Simulation summary

With HSE06, we obtain for the potassium gallium phosphide KGaP2 [P212121, No. 19] a magnetization M of 0.00 μB per atom.

Calculations on an interstitial hydrogen atom in indium gallium aluminum arsenide InGa2AlAs4 [I-42m, No. 121] with the study of a defect in HSE06 (with r2SCAN's lattice and size correction) yield a donor ionisation energy E_C − E_D calculated with HSE06 of 0.38 eV and a HSE06 ionization energy of the deepest defect level, measured from the nearer band edge of 0.38 eV.

With r2SCAN, we obtain for LaIr5 [Imma] a density ρ of 17.10 g/cm³, an E_compound − E_competing phases of 0 meV/atom, a cohesive energy E_c of 6.96 eV/atom and a total DOS at the Fermi energy of 0.85 per eV per atom.

With r2SCAN, we obtain for a (221)-oriented surface of Mo3Ru intermetallic [Pm-3n, No. 223] a workfunction of 4.28 eV.

Calculations on the (001) surface of Zr2VW2ReO16 [P-1] with r2SCAN+rVV10 yield a χ (semilocal DFT) of 5.67 eV and a VBM depth below vacuum (semi-local functional) of 8.35 eV.

Calculations on hexagonal Laves phase WBe2 with PBEsol yield a volume of 10.3 Å³/atom.

As measured, La (hexagonal close packed, P63/mmc) has a density of 6.145 g/cm³ (298 K). As measured, La (hexagonal, P63/mmc) has a cohesive energy of 4.47 eV per atom. With r2SCAN+rVV10, we obtain for hcp lanthanum [P63/mmc, No. 194] (non-spin-polarized) a density ρ of 6.26 g/cm³, a cohesive energy E_c of 4.20 eV/atom and a total DOS at the Fermi energy of 1.744 per eV per atom.

Calculations on the magnesium vanadium carbide Mg2V2C [P-3m1, No. 164] with LDA yield a formation energy from the elements of -0.24 eV/atom.